compound	symmetry	functional	result
ScAgAuIn	F-43m	r2SCAN meta-GGA	states at the Fermi level per eV per atom of its element (Sc 3d) 0.82; states at the Fermi level per eV per atom of its element (Ag 4d) 0.050; states at the Fermi level per eV per atom of its element (Au 5d) 0.072; states at the Fermi level per eV per atom of its element (In 5s) 0.025; states at the Fermi level per eV per atom of its element (In 5p) 0.32
MgZr2Rh	P4mm	r2SCAN meta-GGA	unscreened plasma energy of free electrons 3.56 eV; least unscreened plasma energy over polarisations 3.30 eV; lowest plasmon 13.85 eV; plasmonic quality −ε1/ε2 at 633 nm 0.12; sunlight absorbed by an opaque piece 40 %; daylight through a 10 nm film 21 %